Relaxed structures from a DFT study of interstitial Na at the Te core of the 30° Shockley partial in ZnTe (F-43m)

They can include metastable forms and reference structures, such as a clean host or a free molecule. Learned potentials proposed many of the starting structures, and made any amorphous part.

The defect in the dipole's cell (NaTe288Zn288, charge +3), relaxed in r2SCAN:
577
Lattice="23.1802 -21.2111 1.0321 21.8721 21.2111 -1.1864 0 0 17.2967" pbc="T T T"
Zn 29.402 11.051 -0.569
Te 11.892 10.137 -0.511
Te 26.919 10.155 -0.458
Te 29.385 13.685 -0.549
Zn 11.905 7.47 -0.433
Zn 26.947 7.518 -0.424
Te 19.425 10.138 -0.371
Zn 14.402 11.011 -0.42
Zn 21.921 11.017 -0.384
Te 14.412 13.674 -0.429
Te 21.917 13.667 -0.372
Zn 16.923 14.544 -0.368
Zn 24.413 14.544 -0.422
Te 24.447 17.196 -0.351
Zn 24.546 3.976 -0.252
Te 16.965 6.612 -0.34
Te 24.474 6.616 -0.346
Zn 19.464 7.489 -0.325
Zn 19.48 18.095 -0.289
Te 22.076 3.078 -0.214
Zn 17.053 3.965 -0.239
Zn 22.251 0.438 -0.058
Zn 29.675 0.5 -0.062
Te 27.245 -0.462 -0.04
Zn 14.732 0.444 -0.018
Te 24.941 -3.987 0.134
Zn 19.91 -3.092 0.101
Te 12.233 -0.451 0.106
Zn 12.414 -3.096 0.242
Zn 27.435 -3.114 0.17
Te 30.06 -7.505 0.327
Te 32.577 -3.917 0.294
Zn 32.563 -6.607 0.403
Zn 9.973 -6.574 0.47
Te 9.906 -3.905 0.46
Zn 35.112 -3.132 0.648
Te 40.149 -4.009 0.73
Zn 5.074 -3.153 0.751
Te 42.791 -0.456 0.876
Te 35.354 -0.442 0.919
Zn 40.333 0.469 0.935
Te 5.245 -0.49 1.005
Zn 2.769 0.463 1.024
Te 40.56 3.11 1.163
Zn 35.696 4.108 1.308
Zn 5.535 3.997 1.391
Te 35.684 6.719 1.366
Zn 33.164 0.736 1.531
Te 33.19 3.294 1.583
Zn 8.127 7.467 1.619
Zn 30.668 7.569 1.583
Te 30.662 10.19 1.574
Zn 28.126 14.499 1.635
Te 28.208 6.641 1.733
Zn 25.657 11.006 1.714
Te 25.638 13.647 1.73
Te 10.71 3 1.773
Zn 28.243 4.01 1.821
Te 13.173 6.585 1.751
Te 20.726 6.609 1.843
Zn 15.685 7.474 1.806
Zn 23.213 7.49 1.815
Te 15.658 10.13 1.751
Te 23.169 10.132 1.776
Zn 18.163 11.008 1.787
Te 18.166 13.663 1.793
Zn 20.668 14.544 1.795
Zn 23.202 18.094 1.82
Te 18.332 3.083 1.935
Te 25.8 3.078 1.919
Zn 13.239 3.93 1.854
Zn 20.817 3.966 1.937
Te 20.705 17.198 1.86
Te 16.06 -0.453 2.113
Te 23.509 -0.46 2.123
Te 30.973 -0.443 2.128
Zn 18.533 0.445 2.095
Zn 25.976 0.44 2.102
Te 26.192 -18.111 2.304
Zn 21.194 -17.199 2.305
Te 21.173 -3.976 2.275
Zn 16.178 -3.096 2.29
Zn 23.665 -3.106 2.279
Zn 11.101 0.44 2.346
Te 21.259 -14.558 2.387
Zn 23.764 -13.679 2.393
Te 23.783 -11.033 2.412
Zn 18.788 -10.13 2.418
Te 18.749 -7.49 2.387
Te 26.274 -7.511 2.41
Zn 21.246 -6.621 2.364
Te 13.7 -3.999 2.371
Te 28.734 -3.978 2.361
Zn 31.24 -3.121 2.405
Te 28.777 -14.576 2.492
Zn 16.313 -13.632 2.453
Te 16.29 -11.001 2.476
Zn 26.289 -10.165 2.464
Zn 13.753 -6.641 2.462
Zn 28.778 -6.645 2.47
Te 31.315 -11.078 2.583
Zn 11.285 -10.165 2.59
Te 11.267 -7.534 2.566
Te 33.82 -7.504 2.59
Zn 33.815 -10.178 2.663
Zn 36.337 -6.661 2.758
Te 36.379 -3.99 2.813
Zn 8.727 -3.27 2.758
Te 6.242 -4.074 2.901
Zn 38.909 -3.119 2.894
Zn 44.034 0.466 3.042
Te 1.444 -0.456 3.119
Te 39.068 -0.455 3.076
Zn 36.641 0.518 3.107
Zn 6.303 0.503 3.211
Zn 39.355 4.032 3.338
Te 8.701 -0.638 3.429
Te 36.852 3.138 3.446
Zn 34.436 7.581 3.549
Te 6.805 3.08 3.558
Te 31.937 6.73 3.732
Zn 31.896 4.126 3.767
Te 9.384 6.548 3.808
Te 11.886 10.129 3.811
Zn 29.394 11.015 3.755
Te 29.39 13.641 3.77
Zn 9.393 3.882 3.862
Zn 11.897 7.462 3.89
Zn 26.944 7.504 3.902
Te 26.912 10.137 3.868
Zn 14.396 11.005 3.902
Zn 21.916 11.009 3.94
Te 14.406 13.669 3.893
Zn 24.397 14.527 3.903
Te 14.565 3.079 4.039
Te 29.502 3.118 3.99
Te 16.965 6.614 3.98
Te 24.47 6.608 3.979
Zn 19.465 7.488 3.997
Te 19.42 10.134 3.952
Te 21.903 13.656 3.951
Zn 16.917 14.54 3.954
Te 24.406 17.174 3.963
Zn 19.467 18.094 4.029
Te 22.076 3.075 4.112
Zn 17.062 3.971 4.076
Zn 24.546 3.97 4.073
Te 27.246 -0.462 4.286
Te 19.773 -0.448 4.282
Zn 22.25 0.435 4.269
Zn 14.905 0.46 4.282
Zn 29.676 0.5 4.263
Zn 19.914 -3.091 4.427
Te 12.469 -0.51 4.385
Te 22.413 -18.105 4.462
Zn 24.926 -17.21 4.462
Te 22.503 -7.502 4.536
Zn 17.496 -6.616 4.549
Te 17.427 -3.973 4.461
Te 24.94 -3.987 4.462
Zn 27.434 -3.114 4.496
Te 25.007 -14.567 4.557
Te 17.525 -14.543 4.605
Zn 20.025 -13.661 4.556
Te 20.028 -11.019 4.579
Te 27.548 -11.049 4.639
Zn 15.038 -10.135 4.648
Zn 22.53 -10.149 4.571
Te 15.004 -7.498 4.623
Zn 25.005 -6.64 4.562
Te 32.576 -3.919 4.619
Zn 12.498 -3.166 4.558
Zn 27.522 -13.703 4.652
Zn 30.06 -10.181 4.728
Te 30.059 -7.51 4.652
Zn 32.561 -6.61 4.729
Te 12.542 -11.006 4.75
Zn 10.037 -6.819 4.781
Te 10.075 -4.199 4.771
Zn 35.111 -3.133 4.975
Te 40.138 -4.012 5.051
Zn 5.016 -3.157 5.076
Te 5.015 -0.494 5.233
Te 42.771 -0.455 5.182
Te 35.358 -0.444 5.254
Zn 2.593 0.478 5.316
Zn 40.317 0.469 5.252
Te 40.548 3.11 5.488
Zn 35.696 4.108 5.636
Zn 5.551 3.947 5.73
Te 35.683 6.719 5.696
Zn 33.166 0.732 5.863
Te 33.19 3.291 5.911
Zn 8.125 7.451 5.948
Zn 30.667 7.568 5.913
Te 30.661 10.188 5.907
Zn 28.136 14.511 5.944
Zn 25.657 11.012 6.038
Te 25.643 13.652 6.049
Te 10.768 3.024 6.067
Zn 28.244 4.009 6.148
Te 13.187 6.602 6.069
Te 28.208 6.639 6.061
Zn 15.695 7.483 6.13
Zn 23.213 7.491 6.139
Te 15.659 10.135 6.074
Te 23.17 10.133 6.099
Zn 18.163 11.007 6.111
Te 18.158 13.66 6.117
Zn 20.658 14.536 6.119
Zn 23.176 18.063 6.138
Te 25.801 3.077 6.245
Zn 13.274 3.954 6.171
Te 20.727 6.61 6.166
Te 20.68 17.187 6.181
Te 8.78 -0.662 6.295
Te 18.332 3.086 6.258
Zn 20.817 3.968 6.26
Zn 18.544 0.449 6.441
Zn 25.976 0.44 6.428
Te 23.509 -0.458 6.451
Te 16.075 -0.448 6.478
Te 30.972 -0.444 6.454
Zn 11.214 0.438 6.478
Te 26.175 -18.116 6.62
Zn 21.178 -17.196 6.628
Te 21.172 -3.974 6.603
Zn 16.196 -3.092 6.626
Zn 23.663 -3.103 6.606
Te 21.255 -14.555 6.713
Zn 23.761 -13.677 6.72
Te 23.781 -11.032 6.74
Zn 18.785 -10.129 6.744
Te 18.747 -7.488 6.716
Te 26.274 -7.519 6.739
Zn 21.244 -6.619 6.691
Te 13.724 -4.002 6.73
Te 28.733 -3.981 6.686
Zn 31.238 -3.122 6.73
Te 28.78 -14.615 6.821
Zn 16.311 -13.631 6.781
Te 16.288 -11 6.805
Zn 26.292 -10.177 6.796
Zn 13.76 -6.644 6.799
Zn 28.776 -6.648 6.795
Te 31.313 -11.091 6.907
Zn 11.294 -10.189 6.947
Te 33.819 -7.509 6.914
Zn 8.775 -3.307 6.869
Zn 33.813 -10.185 6.987
Te 11.287 -7.566 6.952
Zn 36.337 -6.664 7.083
Te 36.382 -3.992 7.139
Te 6.272 -4.066 7.174
Zn 38.913 -3.119 7.222
Zn 6.338 0.413 7.333
Te 1.341 -0.486 7.41
Te 39.084 -0.455 7.413
Zn 36.655 0.517 7.44
Zn 43.964 0.469 7.37
Zn 39.354 4.032 7.668
Te 36.852 3.139 7.775
Te 6.884 2.98 7.854
Zn 34.438 7.573 7.885
Zn 31.897 4.125 8.094
Te 9.398 6.529 8.125
Te 31.938 6.729 8.061
Te 11.889 10.13 8.134
Zn 29.396 11.051 8.079
Te 29.385 13.681 8.097
Zn 9.458 3.853 8.192
Zn 11.903 7.462 8.213
Zn 26.947 7.516 8.226
Te 26.917 10.151 8.192
Zn 14.399 11.008 8.228
Te 14.409 13.671 8.219
Zn 24.394 14.528 8.222
Te 29.503 3.117 8.317
Te 16.967 6.613 8.304
Te 24.473 6.615 8.304
Zn 19.465 7.487 8.322
Te 19.421 10.134 8.276
Zn 21.916 11.008 8.264
Te 21.902 13.655 8.272
Zn 16.92 14.541 8.282
Te 24.406 17.171 8.273
Te 14.561 3.085 8.362
Te 22.077 3.079 8.437
Zn 17.059 3.968 8.4
Zn 24.546 3.975 8.398
Zn 19.476 18.093 8.362
Te 27.245 -0.462 8.613
Te 19.781 -0.446 8.62
Zn 22.256 0.44 8.6
Zn 14.785 0.45 8.6
Zn 29.676 0.499 8.589
Zn 24.895 -17.196 8.732
Te 12.317 -0.465 8.689
Te 22.396 -18.106 8.786
Te 17.43 -3.969 8.8
Te 24.939 -3.985 8.787
Zn 19.916 -3.09 8.758
Zn 27.433 -3.114 8.821
Te 25.009 -14.567 8.886
Te 17.523 -14.542 8.933
Zn 20.022 -13.659 8.883
Te 20.025 -11.017 8.906
Zn 22.527 -10.147 8.898
Te 22.501 -7.5 8.862
Zn 17.497 -6.612 8.88
Zn 25.002 -6.637 8.883
Te 32.577 -3.921 8.943
Zn 12.441 -3.113 8.862
Zn 27.542 -13.741 8.987
Te 27.554 -11.078 8.968
Zn 30.06 -10.187 9.049
Zn 15.041 -10.13 8.98
Te 15.007 -7.494 8.963
Te 30.059 -7.516 8.975
Te 12.55 -11.016 9.099
Zn 10.004 -6.67 9.092
Zn 32.561 -6.612 9.051
Te 9.984 -4.037 9.063
Zn 5.011 -3.148 9.34
Zn 35.113 -3.135 9.299
Te 40.145 -4.011 9.38
Te 5.135 -0.546 9.434
Te 42.795 -0.457 9.546
Zn 2.697 0.379 9.461
Te 35.362 -0.445 9.58
Zn 40.337 0.466 9.597
Te 40.556 3.108 9.814
Zn 5.637 3.876 10.018
Zn 35.698 4.109 9.967
Te 35.685 6.721 10.032
Zn 33.171 0.734 10.189
Te 33.192 3.292 10.238
Zn 30.667 7.581 10.235
Te 30.66 10.203 10.227
Zn 8.147 7.45 10.26
Zn 28.126 14.565 10.273
Te 10.779 3.021 10.408
Te 13.195 6.61 10.394
Te 28.209 6.646 10.385
Te 15.667 10.144 10.398
Te 23.173 10.137 10.423
Zn 18.172 11.017 10.435
Zn 25.659 11.023 10.361
Te 18.173 13.672 10.441
Te 25.645 13.663 10.371
Zn 20.676 14.552 10.442
Zn 13.267 3.957 10.494
Zn 28.244 4.015 10.472
Te 20.728 6.611 10.491
Zn 15.701 7.49 10.453
Zn 23.214 7.494 10.464
Te 20.718 17.207 10.507
Zn 23.22 18.102 10.458
Te 18.327 3.088 10.583
Te 25.801 3.081 10.57
Zn 20.813 3.968 10.585
Te 8.59 -0.549 10.682
Te 23.508 -0.456 10.781
Te 16.03 -0.439 10.782
Te 30.976 -0.444 10.778
Zn 10.995 0.369 10.845
Zn 18.508 0.448 10.756
Zn 25.975 0.443 10.755
Te 26.19 -18.116 10.898
Te 21.171 -3.972 10.934
Zn 16.161 -3.082 10.947
Zn 23.663 -3.101 10.932
Zn 21.184 -17.195 10.962
Te 21.255 -14.555 11.038
Zn 23.759 -13.679 11.049
Te 18.747 -7.486 11.046
Zn 21.243 -6.617 11.018
Te 13.68 -3.97 11.04
Te 28.735 -3.981 11.009
Zn 16.311 -13.628 11.109
Te 16.288 -10.997 11.136
Te 23.782 -11.033 11.061
Zn 26.291 -10.172 11.108
Zn 18.785 -10.126 11.073
Te 26.276 -7.517 11.056
Zn 13.74 -6.612 11.12
Zn 28.778 -6.648 11.116
Zn 31.24 -3.122 11.054
Te 28.815 -14.673 11.154
Te 31.317 -11.092 11.227
Te 33.821 -7.506 11.238
Zn 8.725 -3.08 11.233
Zn 33.816 -10.181 11.308
Zn 11.281 -10.139 11.263
Te 11.257 -7.508 11.253
Zn 36.339 -6.661 11.407
Te 6.249 -4.018 11.496
Te 36.386 -3.99 11.464
Zn 38.919 -3.12 11.549
Te 39.088 -0.457 11.744
Zn 44.085 0.464 11.697
Te 1.513 -0.439 11.758
Zn 36.658 0.514 11.765
Na 4.543 1.297 11.769
Zn 39.361 4.029 11.993
Te 36.859 3.134 12.099
Zn 34.431 7.602 12.208
Te 7.002 3.022 12.328
Zn 31.897 4.134 12.416
Te 31.937 6.74 12.382
Zn 29.393 11.059 12.399
Te 29.381 13.689 12.412
Zn 9.532 3.952 12.515
Te 9.425 6.598 12.458
Zn 11.932 7.497 12.536
Te 11.903 10.157 12.459
Te 26.916 10.155 12.515
Te 14.419 13.684 12.543
Zn 24.404 14.543 12.543
Te 29.505 3.121 12.639
Te 16.97 6.619 12.629
Te 24.472 6.615 12.628
Zn 19.468 7.492 12.646
Zn 26.945 7.519 12.55
Te 19.426 10.14 12.601
Zn 14.413 11.024 12.551
Zn 21.922 11.017 12.587
Te 21.912 13.665 12.599
Zn 16.931 14.55 12.605
Te 24.422 17.193 12.609
Te 14.56 3.092 12.69
Zn 17.055 3.973 12.726
Zn 24.542 3.975 12.722
Zn 19.497 18.1 12.684
Te 22.071 3.079 12.762
Te 27.249 -0.461 12.935
Te 19.752 -0.443 12.94
Zn 7.505 0.31 12.866
Zn 22.234 0.438 12.922
Zn 14.778 0.454 12.927
Zn 29.678 0.503 12.912
Te 12.316 -0.453 13.009
Te 22.432 -18.104 13.103
Zn 24.945 -17.216 13.095
Te 17.408 -3.961 13.12
Te 24.943 -3.985 13.109
Zn 19.899 -3.086 13.081
Zn 27.437 -3.113 13.143
Te 25.02 -14.574 13.2
Zn 20.026 -13.661 13.209
Te 20.031 -11.019 13.229
Zn 22.531 -10.148 13.22
Te 22.506 -7.502 13.184
Zn 17.485 -6.604 13.203
Zn 25.006 -6.637 13.204
Zn 12.423 -3.092 13.2
Te 17.528 -14.546 13.256
Zn 27.54 -13.722 13.281
Te 27.556 -11.064 13.275
Zn 15.032 -10.115 13.302
Te 14.99 -7.477 13.282
Te 30.061 -7.514 13.297
Te 32.578 -3.92 13.267
Te 12.534 -10.981 13.42
Zn 30.065 -10.185 13.37
Zn 9.995 -6.641 13.42
Zn 32.563 -6.611 13.376
Te 9.961 -4.01 13.372
Zn 35.113 -3.135 13.623
Te 40.162 -4.003 13.704
Zn 5.045 -3.171 13.705
Te 42.839 -0.451 13.853
Te 35.356 -0.445 13.899
Zn 40.369 0.464 13.911
Te 5.144 -0.524 14.046
Zn 2.661 0.428 14.039
Te 40.57 3.107 14.136
Zn 35.698 4.107 14.283
Te 35.686 6.719 14.34
Zn 5.613 3.989 14.368
Zn 33.167 0.736 14.51
Te 30.658 10.211 14.548
Te 33.192 3.294 14.558
Zn 8.139 7.47 14.595
Zn 30.667 7.587 14.557
Zn 28.136 14.528 14.599
Te 10.795 3.079 14.748
Te 13.202 6.628 14.723
Te 28.21 6.648 14.707
Te 15.671 10.15 14.724
Te 23.172 10.138 14.748
Zn 25.659 11.023 14.686
Te 25.645 13.665 14.697
Zn 13.295 3.983 14.828
Zn 28.244 4.016 14.794
Te 20.725 6.611 14.817
Zn 15.709 7.498 14.78
Zn 23.212 7.494 14.789
Zn 18.175 11.019 14.76
Te 18.175 13.672 14.767
Zn 20.676 14.549 14.769
Te 20.717 17.202 14.838
Zn 23.219 18.078 14.799
Te 18.32 3.086 14.91
Te 25.801 3.081 14.891
Zn 20.808 3.966 14.911
Te 23.509 -0.458 15.094
Te 15.998 -0.436 15.125
Te 30.975 -0.443 15.101
Zn 18.486 0.445 15.088
Zn 25.976 0.443 15.073
Te 21.172 -3.974 15.248
Te 8.675 -0.474 15.176
Zn 11.11 0.472 15.159
Te 26.216 -18.116 15.264
Zn 21.201 -17.2 15.276
Zn 21.245 -6.619 15.337
Te 28.736 -3.98 15.332
Zn 16.149 -3.078 15.275
Zn 23.663 -3.103 15.252
Te 21.263 -14.559 15.359
Zn 23.769 -13.683 15.363
Zn 16.313 -13.63 15.427
Te 16.291 -10.999 15.448
Te 23.786 -11.036 15.383
Zn 26.293 -10.171 15.425
Zn 18.788 -10.128 15.391
Te 18.749 -7.488 15.359
Te 26.277 -7.516 15.378
Zn 13.73 -6.605 15.447
Zn 28.779 -6.647 15.439
Te 13.662 -3.962 15.374
Zn 31.24 -3.121 15.377
Te 28.791 -14.583 15.465
Zn 8.701 -3.103 15.517
Te 31.32 -11.075 15.557
Zn 33.82 -10.174 15.637
Zn 11.271 -10.107 15.594
Te 11.235 -7.466 15.595
Te 33.824 -7.5 15.563
Zn 36.342 -6.658 15.732
Te 6.263 -4.046 15.848
Te 36.388 -3.987 15.787
Zn 38.921 -3.118 15.868
Zn 44.059 0.463 16.043
Te 39.089 -0.453 16.05
Zn 36.658 0.517 16.078
Te 1.475 -0.469 16.175
Zn 6.452 0.487 16.216
Zn 39.363 4.029 16.31
Te 36.859 3.137 16.417
Zn 34.435 7.581 16.518
Te 6.83 3.088 16.565
Zn 31.895 4.129 16.737
Te 31.937 6.733 16.701
Zn 9.401 3.884 16.818
Te 9.395 6.555 16.786
Te 14.55 3.081 17.025
Te 29.502 3.118 16.961
Te 19.775 -0.449 17.246
Te 22.429 -18.105 17.43
Zn 24.939 -17.211 17.446
Te 17.423 -3.971 17.429
Te 25.016 -14.569 17.526
Zn 20.029 -13.663 17.528
Te 20.031 -11.02 17.549
Zn 22.532 -10.149 17.541
Te 22.505 -7.503 17.505
Zn 17.494 -6.614 17.519
Zn 25.006 -6.639 17.527
Te 17.528 -14.545 17.575
Zn 27.527 -13.691 17.613
Te 27.55 -11.04 17.605
Zn 15.041 -10.129 17.617
Te 15.003 -7.493 17.588
Te 12.546 -11.005 17.717
Zn 30.062 -10.175 17.698
